First-principles data

Within transition-state theory on PBE0-D3(BJ) with Lindemann falloff, the gas-phase reaction Al(Me-amd)(CH3)2 → Al(CH3NC(CH2)NCH3)(CH3) + CH4 (Me-amd: N,N'-dimethylacetamidinate) (remark: the same calculation in ωB97M-V missed its lab check on main-group rates) is found to have a log10 of the first-order rate constant in s⁻¹ at 300 °C under 100 Pa of N2 of -10.7. Within r2SCAN meta-GGA, monoclinic (P21/c) ZrO2 with Gd on 6.25% of the cation sites and F on 3.12% of the anion sites (stress-free, one quasi-random Zr30Gd2O62F2 cell) (remark: not checked against measurements) is found to have a ΔE vs. Pca2_1 of -39.0 meV per formula unit. the breaking of the Si–O bond by an aqueous OH⁻ ion in a SiF3-OSi(NH2)3 cluster representing silicon oxynitride (explicit solvation by 3 further H2O, 1 mol dm⁻³ etchant, by an associative mechanism) was studied in PBE0-D3(BJ)/SMD//B3LYP-D4 (remark: this method missed its lab check; no saddle was found, so a constrained structure stands in for it), where its G(TS1) − G(separated reactants) for Si–O formation at 25 °C equals 39.9 kJ/mol. Within rev-vdW-DF2//PBE0-D3(BJ), the gas-phase reaction CH3C(O)CHCCH2 → CH3CO + CH2CCH (remark: not checked against measurements) is found to have a reaction enthalpy at 298 K of 314.9 kJ/mol. Within PBE0-D3(BJ)//ωB97X-D3(BJ), the gas-phase dissociative ionization e⁻ + AlMeI2 → AlMeI⁺ + I + 2 e⁻ (remark: not checked against measurements) is found to have a thermochemical onset at 0 K of 10.26 eV. an extra La atom in amorphous ZrO2 (charge +3, mean over cells' lowest sites) was studied in r2SCAN meta-GGA (remark: this method missed its lab check; a learned potential made the glass), where its distance from La to its nearest neighbor equals 2.35 Å. A v_{In} center in ZnGaInO4 [P2/m, monoclinic] (Ga and Zn ordered in rows, charge -1, spin 1, on the In site with 6 O at a mean 2.19 Å, about C2h symmetry, nucleus: In with 6 O at 2.09 to 2.26 Å, 2.23 Å from the atom with the most spin, mean of 4 alike) was studied in PBEsol on HSE06 geometries (remark: this charge is never the stable one), where its e²Qq/h of ¹¹⁵In equals 137 MHz and its spin density integrated over the atom's Voronoi cell equals -0.004 electrons. Within B2GP-PLYP-D3(BJ)//ωB97X-D3(BJ), the gas-phase dissociative electron attachment e⁻ + TaH2Cl3 → TaH2Cl2⁻ + Cl (remark: not checked against measurements) is found to have a thermochemical onset at 0 K of 2.94 eV. Interstitial O next to interstitial O in monoclinic ZrO2 [P21/c] (charge -2, atom: O with 1 O at 1.44 Å and 4 Zr at 2.09 to 2.74 Å, part of the defect) was studied in HSE06 ΔSCF on r²SCAN geometries (remark: such values missed their lab check), where its O 1s BE shift referenced to the mean over O sites in the pristine host equals 1.28 eV. Within r2SCAN meta-GGA, Mo(110)/bcc-Ta(110) (coincidence interface, interfacial solute: Al) (Γ = 1/0.63 atoms/nm², 9:8 interface supercell, twisted by 19.5°, Ta lattice strained 1.1% and 1.1%) (remark: not checked against measurements; an idealized interface, with no sites tried inside the Ta; an atom of the conductor has entered the other material) is found to have a free-surface segregation energy E_seg (substitutional site in bulk Mo → Ta fracture surface, negative if bound) of -0.64 eV. A Zn atom (bonded to 4 O; 3.44 Å from the defect) at interstitial H (charge -1; as H on metal; nearest metals Zn at 1.7 Å, In at 1.9 Å, Zn at 3.2 Å, Ga at 3.3 Å and Ga at 3.3 Å) in non-crystalline In–Ga–Zn oxide with [In]:[Ga]:[Zn] = 1:1:2 was studied in r2SCAN meta-GGA (remark: such values missed their lab check; a learned potential made the glass; usually not the lowest form at this charge), where its ⁶⁷Zn NQCC (C_Q) equals 43.7 MHz and its electric field gradient asymmetry parameter equals 0.28. Within PBEsol ΔSCF on r²SCAN+rVV10 geometries, a C atom (bonded to 3 H and C; one of 4 alike) of intact adsorbed Si(OEt)4 on amorphous HfO2 with 6.7 OH groups/nm² (coverage 0.84 × 10¹⁴ cm⁻²) (remark: not checked against measurements; one small patch, and a learned potential made the glass; a bond of the surface opens) is found to have a core-level C 1s binding-energy shift (relative to C bonded to 3 H and C in gaseous Si(OEt)4) of -0.81 eV.